Relaxed structures from a DFT study of these cases:
- N on Si's site with added H near the interface of pseudomorphic Si0.75Ge0.25 on Si(001)
- N on Si's site near the interface of pseudomorphic Si0.75Ge0.25 on Si(001)

They can include metastable forms and reference structures, such as a clean host or a free molecule. Learned potentials proposed many of the starting structures, and made any amorphous part.

A periodic cell (Ge30HNSi209, charge -2), relaxed in r2SCAN:
241
Lattice="12.174 0 0 0 12.174 0 0 0 32.9198" pbc="T T T"
Si 7.932 0.6 0.698
Si 11.575 1.861 0.687
Si 3.05 3.032 0.706
Si 6.691 4.29 0.694
Ge 10.358 5.492 0.708
Si 1.839 6.683 0.702
Si 5.48 7.925 0.708
Ge 9.134 9.141 0.716
Ge 0.641 10.313 0.687
Si 4.281 11.562 0.713
Ge 0.027 0.032 2.08
Si 3.673 1.213 2.075
Ge 7.327 2.448 2.088
Si 10.995 3.652 2.091
Si 2.428 4.851 2.055
Si 6.121 6.111 2.063
Si 9.768 7.319 2.125
Si 1.244 8.478 2.099
Si 4.872 9.737 2.09
Si 8.502 10.979 2.102
Ge 4.263 5.496 3.444
Si 7.931 6.714 3.443
Si 1.878 0.605 3.46
Si 5.48 1.794 3.459
Si 9.197 3.048 3.457
Si 0.631 4.277 3.455
Si 11.605 7.899 3.479
Si 3.051 9.123 3.461
Si 6.692 10.347 3.462
Ge 10.349 11.559 3.513
Si 7.322 8.519 4.803
Si 2.467 10.959 4.811
Si 6.103 12.172 4.832
Si 9.763 1.267 4.864
Ge 1.236 2.431 4.862
Ge 4.884 3.621 4.879
Ge 8.563 4.878 4.851
Si 0.04 6.081 4.852
Si 3.634 7.319 4.852
Si 11.029 9.702 4.864
Si 7.928 0.667 6.166
Si 6.729 4.251 6.249
Si 10.423 5.466 6.238
Si 1.845 6.69 6.245
Ge 5.502 7.887 6.216
Ge 9.174 9.086 6.21
Si 4.258 11.587 6.17
Si 11.573 1.812 6.269
Si 3.043 3.048 6.292
Ge 0.685 10.336 6.292
Si 3.649 1.183 7.582
Si 7.32 2.425 7.592
Si 11 3.645 7.621
Si 2.442 4.884 7.636
Si 6.119 6.044 7.615
Si 9.772 7.243 7.612
Ge 4.909 9.802 7.601
Ge 8.589 11.032 7.561
Si 0.026 0.02 7.673
Si 1.324 8.472 7.696
Si 5.481 1.763 8.911
Si 9.157 3.023 8.947
Si 7.93 6.72 8.945
Si 6.78 10.402 8.914
Si 1.866 0.605 9.017
Si 0.625 4.275 9.026
Si 4.293 5.434 8.977
Ge 11.588 7.917 9.029
Si 10.385 11.57 9.039
Ge 3.183 9.058 9.161
Si 4.848 3.542 10.246
Si 8.512 4.852 10.248
Ge 7.064 8.524 10.284
Si 9.723 1.224 10.365
Si 1.276 2.454 10.378
Si 0.063 6.094 10.437
Si 10.886 9.732 10.443
Si 2.412 10.955 10.416
Ge 6.097 12.161 10.363
Ge 4.02 7.153 10.657
Si 6.653 4.231 11.53
Ge 11.586 1.81 11.744
Ge 10.273 5.536 11.733
Si 8.953 9.147 11.697
Si 7.913 0.663 11.773
Si 3.091 3.064 11.758
Si 1.909 6.69 11.817
Si 0.581 10.321 11.765
Ge 4.257 11.481 11.836
H 7.087 7.182 12.029
Si 5.871 6.361 12.231
Ge 4.932 9.41 13.014
Si 3.628 1.222 13.124
Si 7.289 2.539 13.077
Si 9.403 7.305 13.133
Si 1.186 8.507 13.146
Si 8.45 10.969 13.128
Ge 10.991 3.704 13.168
Si 2.625 4.92 13.188
Si 12.163 12.131 13.153
N 5.921 6.226 13.985
Ge 11.385 7.929 14.448
Si 1.819 0.587 14.498
Ge 5.468 1.874 14.514
Si 9.079 3.124 14.504
Si 0.726 4.307 14.505
Si 3.023 9.147 14.511
Si 6.604 10.361 14.493
Si 10.296 11.559 14.479
Si 7.54 6.673 14.619
Si 4.426 5.601 14.694
Ge 9.673 1.242 15.868
Ge 1.209 2.434 15.897
Si 8.43 4.901 15.906
Ge 12.142 6.101 15.89
Si 7.234 8.598 15.926
Si 10.893 9.778 15.893
Si 2.4 10.947 15.882
Si 6.061 12.168 15.891
Si 4.861 3.684 15.964
Si 3.58 7.378 15.958
Si 0.563 10.377 17.245
Si 4.219 11.586 17.248
Si 7.846 0.613 17.283
Si 11.517 1.849 17.277
Si 3.036 3.07 17.302
Si 6.674 4.257 17.328
Si 10.276 5.489 17.259
Si 1.787 6.735 17.311
Si 5.426 7.971 17.3
Si 9.087 9.152 17.267
Si 12.131 0.017 18.627
Si 3.628 1.228 18.638
Si 10.905 3.673 18.631
Si 2.399 4.895 18.649
Si 6.053 6.121 18.64
Si 9.706 7.326 18.625
Si 1.171 8.567 18.642
Si 8.484 10.973 18.64
Si 7.278 2.431 18.67
Si 4.825 9.787 18.656
Si 1.79 0.625 19.988
Si 5.445 1.833 20.015
Si 9.104 3.053 20.016
Si 0.567 4.28 19.993
Si 4.231 5.502 20.003
Si 7.884 6.718 19.997
Si 11.527 7.936 19.997
Si 3.001 9.164 20.006
Si 6.662 10.373 20.009
Si 10.313 11.584 19.998
Si 6.062 0.017 21.378
Si 9.717 1.23 21.372
Si 1.185 2.452 21.353
Si 4.842 3.671 21.361
Si 8.496 4.89 21.36
Si 12.145 6.109 21.357
Si 3.622 7.331 21.36
Si 7.277 8.542 21.363
Si 10.923 9.759 21.362
Si 2.4 10.984 21.368
Si 7.891 0.624 22.732
Si 11.545 1.839 22.727
Si 3.014 3.061 22.716
Si 6.672 4.277 22.721
Si 10.325 5.496 22.721
Si 1.8 6.713 22.72
Si 5.452 7.93 22.721
Si 9.103 9.148 22.726
Si 0.578 10.365 22.725
Si 4.232 11.582 22.729
Si 12.154 0.016 24.09
Si 3.631 1.238 24.083
Si 7.287 2.453 24.086
Si 10.939 3.669 24.084
Si 2.414 4.886 24.08
Si 6.067 6.103 24.082
Si 9.721 7.321 24.084
Si 1.196 8.538 24.083
Si 4.849 9.755 24.085
Si 8.503 10.973 24.091
Si 1.811 0.624 25.447
Si 5.461 1.84 25.443
Si 9.116 3.056 25.446
Si 0.593 4.276 25.445
Si 4.244 5.49 25.441
Si 7.898 6.707 25.443
Si 11.548 7.926 25.446
Si 3.026 9.143 25.444
Si 6.677 10.36 25.447
Si 10.332 11.579 25.451
Si 6.074 0.014 26.806
Si 9.729 1.232 26.811
Si 1.208 2.451 26.808
Si 4.859 3.666 26.803
Si 8.509 4.88 26.806
Si 12.162 6.101 26.808
Si 3.641 7.317 26.801
Si 7.296 8.533 26.805
Si 10.947 9.752 26.809
Si 2.427 10.972 26.805
Si 7.902 0.619 28.168
Si 11.559 1.84 28.171
Si 3.04 3.054 28.168
Si 6.685 4.267 28.168
Si 10.337 5.485 28.167
Si 1.821 6.707 28.165
Si 5.471 7.919 28.16
Si 9.123 9.142 28.168
Si 0.605 10.36 28.165
Si 4.253 11.576 28.169
Si 0.004 0.012 29.527
Si 3.654 1.23 29.533
Si 7.298 2.442 29.532
Si 10.953 3.664 29.536
Si 2.436 4.883 29.525
Si 6.078 6.094 29.526
Si 9.732 7.312 29.524
Si 1.222 8.536 29.524
Si 4.873 9.745 29.52
Si 8.52 10.969 29.53
Si 1.832 0.615 30.891
Si 5.48 1.83 30.904
Si 9.125 3.048 30.893
Si 0.617 4.271 30.887
Si 4.259 5.484 30.896
Si 7.904 6.704 30.884
Si 11.567 7.919 30.872
Si 3.057 9.13 30.886
Si 6.695 10.354 30.888
Si 10.353 11.581 30.885
Si 1.228 2.444 32.249
Si 8.503 4.876 32.241
Si 0.028 6.108 32.236
Si 7.284 8.522 32.245
Si 10.961 9.743 32.219
Si 2.482 10.965 32.237
Si 6.1 0 32.263
Si 9.748 1.227 32.259
Si 4.868 3.659 32.263
Si 3.659 7.309 32.264

A periodic cell (Ge30HNSi209, charge -1, net moment 1 μB), relaxed in r2SCAN:
241
Lattice="12.174 0 0 0 12.174 0 0 0 32.9198" pbc="T T T"
Si 7.923 0.579 0.696
Si 11.568 1.837 0.698
Si 3.043 3.013 0.713
Si 6.684 4.267 0.694
Ge 10.347 5.457 0.721
Si 1.832 6.667 0.708
Si 5.474 7.906 0.707
Ge 9.126 9.116 0.717
Ge 0.633 10.293 0.693
Si 4.275 11.545 0.714
Ge 0.022 0.008 2.094
Si 3.668 1.192 2.083
Ge 7.315 2.422 2.091
Si 10.974 3.614 2.115
Si 2.414 4.832 2.063
Si 6.111 6.089 2.06
Si 9.758 7.292 2.128
Si 1.236 8.46 2.11
Si 4.864 9.717 2.09
Si 8.487 10.956 2.1
Ge 4.256 5.472 3.445
Si 7.919 6.686 3.446
Si 1.877 0.583 3.474
Si 5.476 1.768 3.471
Si 9.169 3.002 3.489
Si 0.615 4.255 3.467
Si 11.592 7.873 3.487
Si 3.048 9.107 3.469
Si 6.681 10.325 3.467
Ge 10.329 11.535 3.514
Si 7.306 8.491 4.804
Si 2.474 10.94 4.83
Si 9.729 1.209 4.905
Ge 1.23 2.412 4.871
Ge 4.877 3.599 4.882
Ge 8.541 4.853 4.864
Si 0.023 6.057 4.868
Si 3.625 7.293 4.851
Si 11.003 9.68 4.862
Si 6.095 12.142 4.851
Si 7.896 0.591 6.239
Si 1.842 6.657 6.245
Ge 5.492 7.854 6.22
Ge 9.149 9.054 6.216
Si 4.266 11.566 6.21
Si 11.558 1.79 6.264
Si 3.044 3.027 6.3
Si 6.713 4.224 6.271
Si 10.399 5.439 6.255
Ge 0.663 10.318 6.268
Si 3.66 1.181 7.612
Si 7.313 2.402 7.618
Si 10.987 3.615 7.626
Si 2.457 4.861 7.649
Si 6.087 6.02 7.641
Si 9.744 7.223 7.625
Ge 4.883 9.744 7.627
Si 1.282 8.454 7.654
Ge 8.533 10.926 7.652
Si 0.015 12.172 7.65
Si 1.848 0.595 9.001
Si 5.486 1.79 8.965
Si 9.153 2.988 8.97
Si 0.628 4.243 9.004
Si 4.277 5.444 9.036
Si 7.921 6.624 8.969
Ge 11.577 7.891 9.01
Si 6.705 10.264 9.045
Si 10.388 11.547 9.028
Ge 3.102 9.038 9.124
Si 4.873 3.589 10.343
Si 8.524 4.805 10.31
Si 9.741 1.188 10.367
Si 1.27 2.432 10.367
Si 0.039 6.053 10.391
Ge 7.267 8.391 10.445
Si 10.959 9.738 10.415
Si 2.393 10.943 10.381
Ge 6.122 12.149 10.377
Ge 3.856 7.198 10.64
Si 6.736 4.132 11.62
Ge 11.596 1.79 11.745
Ge 10.321 5.493 11.723
Si 7.954 0.598 11.778
Si 3.067 3.055 11.758
Si 1.824 6.661 11.786
Si 9.135 9.123 11.753
Si 0.608 10.324 11.77
Ge 4.219 11.557 11.767
Si 5.755 7.715 12.301
Si 3.622 1.238 13.143
Si 7.344 2.445 13.101
Si 2.568 4.91 13.144
Si 9.563 7.271 13.126
H 7.12 8.142 13.106
Si 1.185 8.493 13.125
Si 8.502 10.931 13.142
Ge 10.996 3.671 13.172
Ge 4.832 9.714 13.225
Si 0.001 12.124 13.156
N 5.869 6.369 13.558
Si 7.491 6.82 14.302
Si 4.474 5.648 14.419
Si 1.819 0.588 14.505
Ge 5.484 1.874 14.508
Si 9.089 3.122 14.518
Si 0.718 4.294 14.501
Ge 11.457 7.912 14.481
Si 10.323 11.558 14.497
Si 2.953 9.123 14.564
Si 6.682 10.411 14.57
Si 4.899 3.776 15.838
Si 8.354 4.993 15.754
Si 6.071 0.037 15.923
Ge 9.697 1.247 15.877
Ge 1.223 2.439 15.896
Ge 12.162 6.076 15.906
Si 3.639 7.312 15.889
Si 7.258 8.557 15.889
Si 10.911 9.766 15.897
Si 2.398 10.965 15.902
Si 3.087 3.113 17.227
Si 10.22 5.496 17.179
Si 7.871 0.627 17.295
Si 11.535 1.852 17.279
Si 6.69 4.286 17.256
Si 1.835 6.714 17.277
Si 5.448 7.954 17.265
Si 9.094 9.135 17.251
Si 0.568 10.372 17.257
Si 4.233 11.585 17.254
Si 12.144 0.021 18.627
Si 3.651 1.262 18.596
Si 7.28 2.465 18.634
Si 10.886 3.696 18.585
Si 2.424 4.888 18.628
Si 6.064 6.113 18.613
Si 9.714 7.31 18.602
Si 1.203 8.547 18.617
Si 4.842 9.769 18.633
Si 8.493 10.962 18.624
Si 1.814 0.643 19.961
Si 5.46 1.843 19.99
Si 9.107 3.061 19.99
Si 0.564 4.285 19.951
Si 4.248 5.498 19.988
Si 7.891 6.713 19.978
Si 11.545 7.919 19.966
Si 3.019 9.157 19.99
Si 6.673 10.363 19.993
Si 10.321 11.575 19.986
Si 9.717 1.229 21.347
Si 1.183 2.459 21.325
Si 4.851 3.669 21.35
Si 8.501 4.888 21.347
Si 12.157 6.101 21.337
Si 3.634 7.324 21.347
Si 7.286 8.533 21.349
Si 10.938 9.745 21.338
Si 2.418 10.989 21.339
Si 6.07 0.016 21.352
Si 7.897 0.619 22.713
Si 11.548 1.835 22.703
Si 3.015 3.059 22.697
Si 6.68 4.271 22.712
Si 10.334 5.489 22.704
Si 1.809 6.706 22.704
Si 5.462 7.923 22.711
Si 9.116 9.138 22.709
Si 0.592 10.363 22.699
Si 4.243 11.579 22.71
Si 12.158 0.009 24.069
Si 3.631 1.233 24.065
Si 7.29 2.444 24.074
Si 10.942 3.661 24.069
Si 2.418 4.88 24.069
Si 6.073 6.096 24.074
Si 9.728 7.312 24.071
Si 1.204 8.535 24.065
Si 4.855 9.75 24.071
Si 8.509 10.964 24.073
Si 1.812 0.614 25.432
Si 5.462 1.831 25.43
Si 9.12 3.046 25.435
Si 0.596 4.266 25.434
Si 4.247 5.481 25.433
Si 7.904 6.697 25.434
Si 11.555 7.919 25.433
Si 3.031 9.135 25.431
Si 6.684 10.351 25.434
Si 10.336 11.57 25.436
Si 6.074 0.003 26.795
Si 9.73 1.221 26.801
Si 1.208 2.439 26.798
Si 4.859 3.654 26.796
Si 8.511 4.869 26.799
Si 12.164 6.091 26.798
Si 3.641 7.307 26.793
Si 7.297 8.523 26.796
Si 10.948 9.742 26.798
Si 2.425 10.961 26.795
Si 7.902 0.606 28.159
Si 11.56 1.826 28.164
Si 3.038 3.041 28.161
Si 6.686 4.254 28.161
Si 10.339 5.472 28.161
Si 1.82 6.694 28.159
Si 5.472 7.906 28.154
Si 9.124 9.129 28.161
Si 0.604 10.346 28.159
Si 4.252 11.563 28.161
Si 3.649 1.215 29.528
Si 7.295 2.427 29.528
Si 10.952 3.649 29.532
Si 2.432 4.868 29.522
Si 6.075 6.079 29.522
Si 9.729 7.297 29.52
Si 1.217 8.519 29.523
Si 4.869 9.73 29.516
Si 8.517 10.955 29.525
Si 0.001 12.171 29.523
Si 1.827 0.599 30.891
Si 5.475 1.815 30.9
Si 9.123 3.029 30.891
Si 0.614 4.253 30.889
Si 4.255 5.468 30.894
Si 7.901 6.685 30.881
Si 11.562 7.898 30.875
Si 3.052 9.115 30.884
Si 6.691 10.338 30.884
Si 10.35 11.563 30.883
Si 8.496 4.855 32.24
Si 0.018 6.084 32.246
Si 7.278 8.503 32.242
Si 10.955 9.724 32.221
Si 2.474 10.948 32.239
Si 9.744 1.207 32.261
Si 1.221 2.425 32.255
Si 4.859 3.641 32.264
Si 3.651 7.292 32.264
Si 6.092 12.157 32.26

A periodic cell (Ge30HNSi209), relaxed in r2SCAN:
241
Lattice="12.174 0 0 0 12.174 0 0 0 32.9198" pbc="T T T"
Si 7.9 0.595 0.688
Si 11.549 1.848 0.694
Si 3.024 3.027 0.713
Si 6.666 4.282 0.691
Ge 10.326 5.465 0.717
Si 1.813 6.679 0.709
Si 5.455 7.924 0.706
Ge 9.105 9.132 0.713
Ge 0.613 10.304 0.69
Si 4.251 11.564 0.717
Ge 12.163 0.016 2.09
Si 3.632 1.21 2.09
Ge 7.287 2.435 2.087
Si 10.94 3.618 2.112
Si 2.383 4.843 2.064
Si 6.082 6.103 2.056
Si 9.724 7.301 2.117
Si 1.205 8.473 2.108
Si 4.835 9.736 2.089
Si 8.45 10.973 2.09
Ge 4.224 5.491 3.441
Si 7.884 6.702 3.44
Si 1.83 0.603 3.479
Si 5.445 1.789 3.468
Si 9.133 3.011 3.493
Si 0.573 4.265 3.461
Si 11.549 7.888 3.474
Si 3.014 9.131 3.466
Si 6.646 10.35 3.466
Ge 10.281 11.563 3.501
Si 3.58 7.314 4.842
Si 7.263 8.508 4.793
Si 10.938 9.7 4.829
Si 2.436 10.962 4.833
Si 9.679 1.219 4.919
Ge 1.154 2.424 4.882
Ge 4.833 3.617 4.879
Ge 8.495 4.866 4.858
Si 12.137 6.067 4.852
Si 6.061 12.169 4.854
Si 1.779 6.677 6.212
Ge 5.447 7.875 6.209
Ge 9.098 9.074 6.205
Ge 0.58 10.359 6.222
Si 4.234 11.599 6.211
Si 7.849 0.609 6.266
Si 11.476 1.827 6.305
Si 2.986 3.032 6.276
Si 6.669 4.24 6.268
Si 10.342 5.456 6.255
Si 12.128 0.011 7.65
Si 3.612 1.21 7.617
Si 7.262 2.431 7.639
Si 2.363 4.861 7.598
Si 6.035 6.04 7.628
Si 9.682 7.243 7.613
Si 1.166 8.488 7.578
Ge 4.858 9.771 7.618
Si 10.871 3.658 7.681
Ge 8.481 10.924 7.667
Si 1.797 0.602 8.988
Si 5.436 1.821 8.978
Si 0.558 4.259 8.999
Si 4.19 5.416 8.953
Si 7.867 6.646 8.971
Ge 11.507 7.918 8.994
Ge 2.968 9.13 8.988
Si 10.327 11.576 9.038
Si 9.022 3.073 9.076
Si 6.659 10.276 9.089
Si 1.196 2.426 10.338
Si 4.789 3.617 10.346
Ge 6.091 0.008 10.39
Si 9.679 1.228 10.377
Si 12.12 6.071 10.371
Ge 3.587 7.233 10.371
Si 10.907 9.758 10.414
Si 2.359 10.96 10.376
Si 8.328 4.909 10.46
Ge 7.233 8.376 10.495
Ge 11.548 1.799 11.741
Si 2.997 2.983 11.723
Ge 10.251 5.537 11.75
Si 7.887 0.731 11.799
Si 6.381 4.488 11.838
Si 1.745 6.645 11.758
Si 9.092 9.18 11.799
Si 0.581 10.329 11.764
Ge 4.239 11.454 11.77
Si 5.403 7.483 11.879
N 5.478 5.844 12.67
Si 3.626 1.173 13.124
Si 7.242 2.623 13.125
Si 2.418 4.824 13.084
Si 1.269 8.52 13.109
Si 8.506 11.039 13.146
Si 0.004 12.138 13.149
Ge 10.941 3.681 13.161
Si 9.759 7.397 13.17
Ge 4.943 9.523 13.179
H 6.932 6.419 13.97
Si 4.409 5.509 14.129
Si 1.834 0.569 14.498
Ge 5.476 1.817 14.509
Si 9.081 3.12 14.528
Si 0.646 4.261 14.503
Ge 11.616 7.975 14.521
Si 3.045 9.108 14.537
Si 6.752 10.338 14.543
Si 10.353 11.575 14.508
Si 8.133 6.809 14.726
Si 3.798 7.25 15.739
Si 4.952 3.784 15.753
Ge 9.731 1.254 15.884
Ge 1.26 2.43 15.888
Ge 0.077 6.085 15.915
Si 10.984 9.803 15.92
Si 2.462 10.951 15.881
Si 6.105 12.148 15.897
Si 8.623 4.905 15.974
Si 7.411 8.612 15.991
Si 3.147 3.131 17.189
Si 6.732 4.304 17.231
Si 1.986 6.687 17.208
Si 5.529 7.928 17.221
Si 4.279 11.572 17.249
Si 7.904 0.607 17.28
Si 11.587 1.846 17.289
Si 10.425 5.478 17.334
Si 9.213 9.193 17.336
Si 0.651 10.375 17.262
Si 0.036 0.019 18.633
Si 3.709 1.272 18.569
Si 7.318 2.464 18.605
Si 2.499 4.883 18.618
Si 6.125 6.114 18.611
Si 1.3 8.52 18.574
Si 4.896 9.742 18.604
Si 11.011 3.654 18.673
Si 9.797 7.325 18.652
Si 8.563 11 18.673
Si 1.879 0.656 19.955
Si 5.509 1.846 19.979
Si 9.15 3.055 19.986
Si 0.673 4.276 19.997
Si 4.31 5.497 19.988
Si 7.949 6.714 19.986
Si 11.646 7.92 19.972
Si 3.082 9.148 19.98
Si 6.718 10.353 19.984
Si 10.394 11.596 20.014
Si 6.11 0.012 21.34
Si 8.547 4.882 21.348
Si 3.684 7.32 21.347
Si 11.007 9.746 21.339
Si 2.472 10.988 21.324
Si 9.766 1.242 21.364
Si 1.263 2.45 21.355
Si 4.903 3.667 21.35
Si 0.047 6.1 21.352
Si 7.331 8.533 21.351
Si 7.935 0.614 22.709
Si 11.598 1.849 22.713
Si 3.079 3.058 22.719
Si 6.725 4.27 22.714
Si 10.38 5.49 22.703
Si 1.862 6.71 22.717
Si 5.505 7.923 22.713
Si 9.168 9.137 22.7
Si 0.647 10.373 22.7
Si 4.287 11.581 22.706
Si 0.021 0.014 24.07
Si 3.675 1.226 24.076
Si 7.324 2.438 24.074
Si 10.981 3.668 24.076
Si 2.459 4.881 24.079
Si 6.107 6.094 24.075
Si 9.762 7.311 24.069
Si 1.243 8.541 24.068
Si 4.889 9.75 24.07
Si 8.546 10.96 24.068
Si 1.843 0.621 25.436
Si 5.497 1.831 25.438
Si 9.15 3.048 25.433
Si 0.629 4.275 25.44
Si 4.281 5.485 25.44
Si 7.934 6.7 25.433
Si 11.586 7.925 25.43
Si 3.063 9.143 25.435
Si 6.715 10.352 25.431
Si 10.367 11.574 25.433
Si 6.098 0 26.797
Si 9.75 1.223 26.8
Si 1.228 2.444 26.801
Si 4.88 3.654 26.799
Si 8.53 4.87 26.797
Si 0.01 6.098 26.8
Si 3.662 7.312 26.796
Si 7.316 8.524 26.795
Si 10.966 9.745 26.797
Si 2.445 10.965 26.798
Si 7.918 0.611 28.16
Si 11.574 1.833 28.164
Si 3.053 3.049 28.163
Si 6.701 4.261 28.163
Si 10.353 5.479 28.159
Si 1.835 6.704 28.161
Si 5.487 7.914 28.156
Si 9.137 9.136 28.16
Si 0.617 10.352 28.159
Si 4.267 11.57 28.162
Si 0.003 0.002 29.522
Si 3.652 1.221 29.527
Si 7.299 2.431 29.527
Si 10.956 3.655 29.53
Si 2.436 4.874 29.523
Si 6.078 6.084 29.522
Si 9.732 7.301 29.518
Si 1.219 8.526 29.525
Si 4.871 9.736 29.517
Si 8.519 10.96 29.525
Si 1.824 0.609 30.89
Si 5.471 1.827 30.897
Si 9.121 3.039 30.888
Si 0.612 4.263 30.888
Si 4.253 5.48 30.895
Si 7.899 6.696 30.88
Si 11.558 7.905 30.875
Si 3.049 9.126 30.886
Si 6.686 10.35 30.884
Si 10.347 11.572 30.881
Si 8.483 4.862 32.236
Si 0.005 6.091 32.246
Si 7.263 8.513 32.239
Si 10.94 9.731 32.219
Si 2.46 10.958 32.24
Si 9.731 1.214 32.257
Si 1.208 2.434 32.254
Si 4.846 3.65 32.263
Si 3.637 7.301 32.265
Si 6.072 12.169 32.258
